DFT results

Pt in Fm-3m, neutral Pt vacancy, 27-atom cell, from the pure elements
functional: r2SCAN
formation energy: 0.64 eV
observed: Pt (fcc, Fm-3m): vacancy formation energy 1.51 eV

L10 NiZn in P4/mmm, (110) surface, 9.6 Å film
functional: WC
DOS within ~0.2 eV of EF: 0.409 states/eV per atom

TaNbN2 in P-6m2, (11-20) surface, 8.8 Å film
functional: vdW-DF-cx
theoretical E_gap: 0.00 eV

WMoSTe3 in C2/m, sheet, 1 layer
functional: HSE06
theoretical smallest valence-to-conduction band gap at the same k-point: 1.538 eV

AuInSn2 in P4/mmm
functional: PBEsol
elastic constant C33: 71.10 GPa
elastic constant C44: 17.13 GPa
isotropic Poisson ratio (VRH): 0.418
longitudinal sound speed in the polycrystalline material: 2.769 km/s
S-wave velocity of the polycrystalline material: 1.041 km/s
elastic Debye temperature θD: 122.8 K

Na2LiSc3S6 in P2/m
functional: PBE
unit cell dimension a: 6.399 Å
b: 3.806 Å
cell length c: 9.192 Å

Hf3TiSSe7 in Cm, sheet, number of layers: 2
functional: PBE+D3(BJ)
⟨dNN⟩: 2.552 Å
separation of the outermost nuclei along the surface normal: 9.246 Å
mean interlayer spacing ⟨d⟩: 6.027 Å

GeSi2N4 in P21/m, (010) face, thickness t = 5.9 Å
functional: PBE
remark: doubtful: it includes the strain energy of another functional's geometry
surface energy per unit area: 2.30 J m-2